Computed values

## chlorinated monoclinic HfO2(-111), with 2.3 terminal Cl and 6.9 bridging Cl per nm², reaction Mo(CO)6 → Mo(CO)5* + CO, 1.31 nm² cell
HSE06-D3(BJ)//r²SCAN+rVV10 results
remark: not checked against measurements; includes the strain of a crowded layer
ΔE_rxn (separated reactants → adsorbed products): 0.30 eV
ΔEr for non-interacting reactants going to non-interacting products: 0.51 eV
desorption energy of the gaseous by-product: 0.21 eV

## bare TiN(100) surface, Mo(CO)6 adsorbed on a full inhibitor layer of acetic acid (bound by AcOH → C2H3O2* + ½ H2; 5.6 per nm²), cell footprint 1.78 nm², gas pressure set to 10 Pa
transition-state theory on optB88-vdW//r²SCAN+rVV10 results
remark: not checked against measurements; with estimated vibrations
log10(θ) at adsorption-desorption equilibrium for the intact molecule, 250 °C, reactions ignored: -7.4

## amorphous SiO₂ with 4.1 OH/nm², reaction O-H* + SiH2I2 → O-SiH2I* + HI at a full inhibitor layer of (dimethylamino)trimethylsilane (bound by SiMe3(NMe2) + H* → SiC3H9* + C2H7N; 2.8 per nm²), less one molecule per cell,, surface cell area 1.45 nm²
optB88-vdW//r²SCAN+rVV10 results
remark: not checked against measurements; one patch of a glass that a learned potential made; the slab has a lower form
ΔE_rxn (separated reactants → adsorbed products): -0.59 eV
ΔEr for non-interacting reactants going to non-interacting products: -0.36 eV

## Ru (0001), bare, reaction [C2H5O]* + Ru(EtCp)(dmpd) → dmpd* + [C2H5O]Ru(EtCp) (Ru(EtCp)(dmpd) = (2,4-dimethylpentadienyl)(ethylcyclopentadienyl)ruthenium) at a full inhibitor layer of ethanol (bound by EtOH → C2H5O* + ½ H2; 5.7 per nm²), less one molecule per cell,, surface cell area 1.57 nm²
r²SCAN+rVV10 results
remark: not checked against measurements; from a constrained structure, not a true saddle
ΔE‡ relative to the separated reactants: 2.66 eV
activation energy from the adsorbed state: 3.31 eV

## W (110), bare, dimethylbis(methylcyclopentadienyl)hafnium adsorbed on a full inhibitor layer of acetylacetone (enol) (bound by Hacac → C5H7O2* + ½ H2; 2.7 per nm²), less one molecule per cell,, cell footprint 1.48 nm², gas pressure set to 10 Pa
transition-state theory on rev-vdW-DF2//r²SCAN+rVV10 results
remark: not checked against measurements; with estimated vibrations
log10(θ) at adsorption-desorption equilibrium for the intact molecule, 250 °C, reactions ignored: -1.3

## Cu (111), bare, reaction [C6H6N]* + HfCp(OMe)3 → OMe* + [C6H6N]Hf(C5H5)(OMe)2 (HfCp(OMe)3 = (cyclopentadienyl)trimethoxohafnium) at a full inhibitor layer of aniline (bound by aniline → C6H6N* + ½ H2; 5.4 per nm²), cell footprint 1.48 nm², gas pressure set to 10 Pa
transition-state theory on optB88-vdW//r²SCAN+rVV10 results
remark: not checked against measurements; a surface atom is drawn up, over an unknown barrier; no saddle was found; the products lie above the transition state; with estimated vibrations
common logarithm of the net per-site reaction rate in s⁻¹ at 150 °C, competition from other reactions ignored: -16.4
common logarithm of the net per-site reaction rate in s⁻¹ at 250 °C, competition from other reactions ignored: -12.6
common logarithm of the net per-site reaction rate in s⁻¹ at 350 °C, competition from other reactions ignored: -10.1

## amorphous Al2O3 with 7.2 OH per nm², carrying the product of O-H* + MoO2Br2 → O-MoO2Br* + HBr, reaction MoO2Br* + H2 → MoHO2* + HBr, 1.11 nm² cell, gas at 10 Pa
transition-state theory on r²SCAN+rVV10 results
remark: not checked against measurements; one patch of a glass that a learned potential made; the slab has a lower form
log10[k_des(product) (s⁻¹)] at 250 °C: 12.0
log10 of the reaction probability per surface collision at 250 °C: -17.7

## Mo (110), bare, reaction MoF6 → MoF4* + F* + F* at a full inhibitor layer of acetylacetone (enol) (bound by Hacac → C5H7O2* + ½ H2; 3.3 per nm²), cell footprint 1.54 nm², gas pressure set to 10 Pa
transition-state theory on optB88-vdW//r²SCAN+rVV10 results
remark: not checked against measurements; each molecule is taken to wait as the bound ion; the adsorbed precursor is ionized, so this holds only at about one per cell; the inhibitors move aside, over an unknown barrier; with estimated vibrations
Arrhenius activation energy referenced to the adsorbed state at 400 °C: 0.94 eV
common logarithm of the forward reaction rate coefficient (per second, from the adsorbed state) at 400 °C: 5.3
log10 of the site-normalised forward rate (s⁻¹) at 400 °C, reverse step neglected: 4.0